DFT results

AM05 gives a Si_{Co}^0 center in PdCoSi4 (R-3m) (calculated in a cell of 24 atoms) an average DOS within approximately ±0.4 eV of the Fermi level of 0.294 states/eV per atom.
PBEsol gives a Vac_{Hg}^0 center in Hg2Rh (P4/mmm) (calculated in a cell of 24 atoms) an average DOS within approximately ±0.4 eV of the Fermi level of 0.502 states/eV per atom.
HSE06 gives an Ag_{Fe} center (site 1 of 3) in Co7Fe6Mn (P2/m) (with 8.33% silver) an average DOS within approximately ±0.4 eV of the Fermi level of 0.298 states/eV per atom, a spin polarization P close to the Fermi level of -29.80 %, a total spin magnetic moment of the cell of 66.1 μ_B and a maximum site-projected spin moment of 3.706 μ_B.
r2SCAN predicts that D019 Ti3In (P63/mmc) has an average DOS within approximately ±0.4 eV of the Fermi level of 1.125 states/eV per atom.